Calculated properties

We ran RPBE//rev-vdW-DF2 on Ta(HN(CH3)2)N adsorbed on N-terminated ε-TaN(10-11) (remark: the same calculation in rev-vdW-DF2 missed its lab check) and found that its formation energy (against Ta(s), CH4(g), NH3(g) and H2(g)) is 1.16 eV.
We ran RPBE//rev-vdW-DF2 on cyclo[CH₂CH₂CH₂CH₂CH] adsorbate on the Al-terminated θ-CuAl₂(001) facet (remark: the same calculation in rev-vdW-DF2 missed its lab check) and found that its formation energy (against CH4(g) and H2(g)) is 4.71 eV.